TiCu3 in Pmmn by r²SCAN -> average volume change per H atom added 2.7 Å³